With r²SCAN+rVV10, we obtain for the reaction O-H* + Ru(PhEt)(Et-chd) → O-Ru(PhEt)(Et-chd·H)* (Ru(PhEt)(Et-chd) = (1-ethyl-1,4-cyclohexadiene)(ethylbenzene)ruthenium) at a full inhibitor layer of butylphosphonic acid (bound by BuPO3H2 + OH* → PC4H10O3* + H2O; 3.4 per nm²) on amorphous SiO₂ film surface with an areal OH density of 4.1/nm² (1.45 nm² cell) (remark: not checked against measurements; a structure isn't fully relaxed; from a constrained structure, not a true saddle; one patch of a glass that a learned potential made; the slab has a lower form) a saddle-point energy relative to the isolated reactants of 5.63 eV, an activation energy Ea referenced to the adsorbed state of 6.57 eV and a shift of the transition-state energy by the inhibitor, inhibited less uninhibited surface, each at its best site of 6.43 eV.
With optB88-vdW//r²SCAN+rVV10, we obtain for the reaction Ta(NMe2)5 → Ta(NMe2)4* + NMe2* (Ta(NMe2)5 = pentakis(dimethylamido)tantalum) at a full inhibitor layer of bis(dimethylamino)dimethylsilane (bound by SiMe2(NMe2)2 → SiC4H12N* + C2H6N*; 1.3 per nm²) on bare W(110) (1.48 nm² cell) (remark: not checked against measurements; the inhibitors move aside, over an unknown barrier) a saddle-point energy relative to the isolated reactants of 2.40 eV, an activation energy Ea referenced to the adsorbed state of 3.31 eV and a shift of the transition-state energy by the inhibitor, inhibited less uninhibited surface, each at its best site of 4.35 eV.
With r²SCAN+rVV10, we obtain for the reaction Mo(cht)(CO)3 → Mo(cht)(CO)2* + CO (Mo(cht)(CO)3 = tricarbonyl(cycloheptatriene)molybdenum) at a full inhibitor layer of acetic acid (bound by AcOH + OH* → C2H3O2* + H2O; 5.4 per nm²) on amorphous Al₂O₃ film surface with an areal OH density of 7.2/nm² (1.11 nm² cell) (remark: not checked against measurements; a surface atom is drawn up, over an unknown barrier; from a constrained structure, not a true saddle; one patch of a glass that a learned potential made; the reference layer relaxed to a lower form; the slab has a lower form) a saddle-point energy relative to the isolated reactants of 2.98 eV, an activation energy Ea referenced to the adsorbed state of 3.71 eV and a shift of the transition-state energy by the inhibitor, inhibited less uninhibited surface, each at its best site of 2.78 eV.
With rev-vdW-DF2//r²SCAN+rVV10, we obtain for the reaction CH3O3S* + H2O → MeSO3H + OH* at a full inhibitor layer of methanesulfonic acid (bound by MeSO3H → CH3SO3* + ½ H2; 5.4 per nm²) on bare Cu(111) slab (1.48 nm² cell) (remark: r2SCAN+rVV10 missed its lab check on layers' densities and losses; other bonds change too) a saddle-point energy relative to the isolated reactants of 0.23 eV, a ΔEr for forming the adsorbed products from the non-interacting reactants of -0.21 eV, a ΔEr for non-interacting reactants going to non-interacting products of 0.70 eV and a reaction energy for desorption of the gaseous product of 0.91 eV.
With r²SCAN+rVV10, we obtain for the reaction Ru(tmm)(CO)3 → Ru(tmm)(CO)2* + CO (Ru(tmm)(CO)3 = tricarbonyl(trimethylenemethane)ruthenium) at a full inhibitor layer of methanesulfonic acid (bound by MeSO3H + NH2* → CH3SO3* + NH3; 3.4 per nm²) on a-Si₃N₄ with 4.3 NH₂/nm² and 4.3 NH/nm² (1.16 nm² cell) (remark: not checked against measurements; from a constrained structure, not a true saddle; its edge-sharing tetrahedra may be unusually reactive; one patch of a glass that a learned potential made; the slab has a lower form) a saddle-point energy relative to the isolated reactants of 3.24 eV, an activation energy Ea referenced to the adsorbed state of 3.91 eV and a shift of the transition-state energy by the inhibitor, inhibited less uninhibited surface, each at its best site of 2.32 eV.
Calculations on the reaction HfCl4 → HfCl3* + Cl* at a full inhibitor layer of ethanethiol (bound by EtSH + OH* → C2H5S* + H2O; 3.3 per nm²) on amorphous HfO₂ film surface with an areal OH density of 6.7/nm² (1.19 nm² cell) with r²SCAN+rVV10 (remark: not checked against measurements; one patch of a glass that a learned potential made; the top may be a constrained point on the way into the layer) yield a saddle-point energy relative to the isolated reactants of -0.33 eV and a shift of the transition-state energy by the inhibitor, inhibited less uninhibited surface, each at its best site of 1.95 eV.
Calculations on the reaction Ru(dmbd)(CO)3 → Ru(dmbd)(CO)2* + CO* (Ru(dmbd)(CO)3 = tricarbonyl(2,3-dimethylbutadiene)ruthenium) at a full inhibitor layer of butylphosphonic acid (bound by BuPO3H2 → PC4H10O3* + ½ H2; 5.6 per nm²) on clean TiN(100) surface (1.78 nm² cell) with optB88-vdW//r²SCAN+rVV10 (remark: not checked against measurements; a surface atom is drawn up, over an unknown barrier; from a constrained structure, not a true saddle; its electronic state is in doubt) yield a saddle-point energy relative to the isolated reactants of 10.40 eV, an activation energy Ea referenced to the adsorbed state of 11.01 eV and a shift of the transition-state energy by the inhibitor, inhibited less uninhibited surface, each at its best site of 11.24 eV.
Calculations on the reaction Ru(cymene)(chd) → C16H21Ru* + H* (by C-H scission; Ru(cymene)(chd) = (1,3-cyclohexadiene)(p-cymene)ruthenium) on bare Ru(0001) slab (1.01 nm² cell) with RPBE//r²SCAN+rVV10 (remark: r2SCAN+rVV10 missed its lab check on barriers; a higher saddle may lie on the way; crowded by its periodic images) yield a saddle-point energy relative to the isolated reactants of 1.77 eV.
Calculations on the reaction Mo(NtBu)2(NMe2)2 → Mo(NtBu)(NMe2)2* + NtBu* (Mo(NtBu)2(NMe2)2 = bis(tert-butylimido)bis(dimethylamido)molybdenum) at a full inhibitor layer of ethanol (bound by EtOH → C2H5O* + ½ H2; 5.9 per nm²), less one molecule per cell, on bare Mo(110) slab (1.54 nm² cell) with rev-vdW-DF2//r²SCAN+rVV10 (remark: not checked against measurements; a higher saddle may lie on the way; a lower path may exist; from a constrained structure, not a true saddle; the reference layer relaxed to a lower form) yield a saddle-point energy relative to the isolated reactants of 3.80 eV, an activation energy Ea referenced to the adsorbed state of 4.45 eV and a shift of the transition-state energy by the inhibitor, inhibited less uninhibited surface, each at its best site of 8.00 eV.